Simulation summary

[DFT (r2SCAN)] BiZn2SbO6 [R3]: rms vibrational amplitude of bismuth along a single axis at T = 0 K = 0.032 Å, rms vibrational amplitude of zinc along a single axis at T = 0 K = 0.046 Å, rms vibrational amplitude of antimony along a single axis at T = 0 K = 0.031 Å, rms vibrational amplitude of oxygen along a single axis at T = 0 K = 0.059 Å
[r²SCAN+rVV10] chalcopyrite lithium indium telluride: rms vibrational amplitude of lithium along a single axis at T = 0 K = 0.096 Å, rms vibrational amplitude of indium along a single axis at T = 0 K = 0.045 Å, rms vibrational amplitude of tellurium along a single axis at T = 0 K = 0.045 Å
[DFT (r2SCAN)] Ag2HgSiSeS3 [Cm]: rms vibrational amplitude of silver along a single axis at T = 0 K = 0.060 Å, rms vibrational amplitude of mercury along a single axis at T = 0 K = 0.049 Å, rms vibrational amplitude of silicon along a single axis at T = 0 K = 0.050 Å, rms vibrational amplitude of selenium along a single axis at T = 0 K = 0.047 Å, rms vibrational amplitude of sulfur along a single axis at T = 0 K = 0.055 Å
[DFT (r2SCAN)] ZnSc2GeO6 [R3]: rms vibrational amplitude of zinc along a single axis at T = 0 K = 0.044 Å, rms vibrational amplitude of scandium along a single axis at T = 0 K = 0.041 Å, rms vibrational amplitude of germanium along a single axis at T = 0 K = 0.034 Å, rms vibrational amplitude of oxygen along a single axis at T = 0 K = 0.053 Å
[DFT (r2SCAN)] SbOF3 [P212121]: rms vibrational amplitude of antimony along a single axis at T = 0 K = 0.033 Å, rms vibrational amplitude of oxygen along a single axis at T = 0 K = 0.060 Å, rms vibrational amplitude of fluorine along a single axis at T = 0 K = 0.066 Å
[DFT (r2SCAN)] Ga2GeSe [I-42d]: rms vibrational amplitude of gallium along a single axis at T = 0 K = 0.046 Å, rms vibrational amplitude of germanium along a single axis at T = 0 K = 0.042 Å, rms vibrational amplitude of selenium along a single axis at T = 0 K = 0.042 Å
[r²SCAN+U+rVV10] MoOF3 (molybdenum oxytrifluoride) [Cm]: rms vibrational amplitude of molybdenum along a single axis at T = 0 K = 0.033 Å, rms vibrational amplitude of oxygen along a single axis at T = 0 K = 0.058 Å, rms vibrational amplitude of fluorine along a single axis at T = 0 K = 0.066 Å
[r²SCAN+rVV10] MgCd4S5 [I-4]: rms vibrational amplitude of magnesium along a single axis at T = 0 K = 0.060 Å, rms vibrational amplitude of cadmium along a single axis at T = 0 K = 0.047 Å, rms vibrational amplitude of sulfur along a single axis at T = 0 K = 0.054 Å
[DFT (r2SCAN)] NbGe2 [P6222]: rms vibrational amplitude of niobium along a single axis at T = 0 K = 0.032 Å, rms vibrational amplitude of germanium along a single axis at T = 0 K = 0.038 Å
[DFT (r2SCAN)] Na3Eu(CO3)3 [Ama2]: rms vibrational amplitude of sodium along a single axis at T = 0 K = 0.068 Å, rms vibrational amplitude of europium along a single axis at T = 0 K = 0.033 Å, rms vibrational amplitude of carbon along a single axis at T = 0 K = 0.054 Å, rms vibrational amplitude of oxygen along a single axis at T = 0 K = 0.066 Å
[r²SCAN+U] CrSO4·3H2O [Cc]: rms vibrational amplitude of chromium along a single axis at T = 0 K = 0.049 Å, rms vibrational amplitude of hydrogen along a single axis at T = 0 K = 0.138 Å, rms vibrational amplitude of sulfur along a single axis at T = 0 K = 0.046 Å, rms vibrational amplitude of oxygen along a single axis at T = 0 K = 0.071 Å
[r²SCAN+rVV10] α-germanium telluride [R3m]: rms vibrational amplitude of germanium along a single axis at T = 0 K = 0.049 Å, rms vibrational amplitude of tellurium along a single axis at T = 0 K = 0.040 Å